Computed values

formula & space group & system & functional & result \\
\hline
Cu$_{3}$Sn & Pmmn, No. 59 & D0a, cell axes b < c < a, (001) plane sheared toward [010], stress-free in all other components & r²SCAN & minimum phonon frequency over q-points commensurate with a small supercell at a shear strain of 12.2% (excluding acoustic modes at Γ, imaginary given as negative) 1.68 THz \\
CdSe & P63mc & wurtzite structure, in shear on (0001) along [2-1-10], other stresses relaxed & r²SCAN & minimum phonon frequency over q-points commensurate with a small supercell at a shear strain of 24.5% (excluding acoustic modes at Γ, imaginary given as negative) 0.55 THz \\
SiC & P6$_{3}$mc, No. 186 & 6H, (0001)[2$\bar{1}$$\bar{1}$0] shear, all other stress components relaxed & r²SCAN & lowest Γ-point optical mode frequency at a shear strain of 28% (imaginary frequencies given as negative) 2.44 THz \\
RhAl & Pm-3m & in tension along [110], other stresses relaxed & r²SCAN & lowest phonon frequency at 7.5% tensile strain (small-supercell wavevectors, translational modes excluded, negative if imaginary) 3.02 THz \\
HfO$_{2}$ & Pca2$_{1}$, No. 29 & polar orthorhombic, axes b < c < a, shear on the (110) plane along [001], other stress components relaxed & r²SCAN & lowest Γ-point optical mode frequency at a shear strain of 8.8% (imaginary frequencies given as negative) 2.58 THz \\
NaCl & Fm-3m & in shear on (001) along [110], other stresses relaxed & r²SCAN & minimum phonon frequency over q-points commensurate with a small supercell at a shear strain of 28% (excluding acoustic modes at Γ, imaginary given as negative) 1.28 THz \\